First-principles data

| Crystal | Space group | Case | Theory | Pairing energy (> 0 is attractive) for (V$_{\mathrm{O}}$-V$_{\mathrm{O}}$) (q = +4) from V$_{\mathrm{O}}$ (q = +2) + V$_{\mathrm{O}}$ (q = +2) [eV] | Pairing energy (> 0 is attractive) for (V$_{\mathrm{O}}$-V$_{\mathrm{O}}$) (q = +3) from V$_{\mathrm{O}}$ (q = +1) + V$_{\mathrm{O}}$ (q = +2) [eV] | Pairing energy (> 0 is attractive) for (V$_{\mathrm{O}}$-V$_{\mathrm{O}}$) (q = +2) from V$_{\mathrm{O}}$ (q = +1) + V$_{\mathrm{O}}$ (q = +1) [eV] | Pairing energy (> 0 is attractive) for (V$_{\mathrm{O}}$-V$_{\mathrm{O}}$) (q = +1) from V$_{\mathrm{O}}$ (q = 0) + V$_{\mathrm{O}}$ (q = +1) [eV] | Pairing energy (> 0 is attractive) for (V$_{\mathrm{O}}$-V$_{\mathrm{O}}$) (q = 0) from V$_{\mathrm{O}}$ (q = 0) + V$_{\mathrm{O}}$ (q = 0) [eV] | Pairing energy (> 0 is attractive) for (V$_{\mathrm{O}}$-V$_{\mathrm{O}}$) (q = -1) from V$_{\mathrm{O}}$ (q = -1) + V$_{\mathrm{O}}$ (q = 0) [eV] |
|---|---|---|---|---|---|---|---|---|---|
| monoclinic HfO2 | P21/c | vacancy of O next to a vacancy of O | DFT-r2SCAN | -0.84 | -0.38 | -0.28 | 0.18 | 0.07 | 0.47 |